First-principles data

| Compound | Space group | Method | Density of states within about 0.4 eV of the Fermi energy [states/eV per atom] |
|---|---|---|---|
| TaCr6Ge6 | P6/mmm | SCAN | 0.798 |